Crystal & Case & Functional & Remark & Result \\
\hline
β-Si3N4(0001) with 6.0 OH and 6.0 NH per nm² & band of the antisymmetric C-H stretch of CH3 bonded to N (the lower in wavenumber of 2 such; 9 modes per cell) at the reacting site after the step O-H* + Hf(NMe2)4 → O-Hf(NMe2)3* + HNMe2, 1.5 nm² cell & r²SCAN+rVV10 & such values missed their lab check in r2SCAN+rVV10; the product may have lower forms & harmonic wavenumber of the band's lowest mode 2992 cm-1; harmonic wavenumber of the band's highest mode 3032 cm-1; harmonic wavenumber (as seen by a field normal to the surface) 2997 cm-1; harmonic wavenumber (as seen by a field parallel to the surface) 3018 cm-1 \\
clean ($\bar{1}$11) surface of HfO$_2$ in the monoclinic phase & band of the rock of CH3 bonded to N (mixed with the antisymmetric N-C stretch of CH3 bonded to N; the lower in wavenumber of 2 such; 3 modes per cell) at the reacting site after the step SiMe3(NMe2) → SiMe3* + NMe2*, 1.3 nm² cell & r²SCAN+rVV10 & such values missed their lab check in r2SCAN+rVV10; the product may have lower forms & harmonic wavenumber of the band's lowest mode 1117 cm-1; harmonic wavenumber of the band's highest mode 1141 cm-1 \\
alpha-cristobalite SiO$_2$ (101) surface carrying 4.9 × 10¹⁴ single silanols/cm² & band of the Si-O stretch of OH bonded to Si (mixed with the motion of the slab's own bonds; bend of OH bonded to Si; the higher in wavenumber of 2 such; 8 modes per cell) at the reacting site before the step O-MoOCl3* + H → O-MoOCl2* + HCl (earlier: MoOCl4 binds at O-H and loses Cl as HCl), 1.6 nm² cell & r²SCAN+rVV10 & such values missed their lab check in r2SCAN+rVV10 & harmonic wavenumber of the band's lowest mode 891 cm-1; harmonic wavenumber of the band's highest mode 988 cm-1; harmonic wavenumber (as seen by a field normal to the surface) 971 cm-1; harmonic wavenumber (as seen by a field parallel to the surface) 928 cm-1 \\
hydroxylated (0001) surface of α-Al$_2$O$_3$ at a bridging OH coverage of 15.3 nm⁻² & band of the rock of CH3 bonded to N (the 3rd highest in wavenumber of 3 such; 2 modes per cell) at the reacting site before the step O-H* + O-SiMe2(NMe2)* → (O)2SiMe2* + HNMe2 (earlier: SiMe2(NMe2)2 binds at O-H and loses NMe2 as HNMe2), 1.4 nm² cell & r²SCAN+rVV10 & such values missed their lab check in r2SCAN+rVV10 & harmonic wavenumber of the band's lowest mode 1084 cm-1; harmonic wavenumber of the band's highest mode 1113 cm-1 \\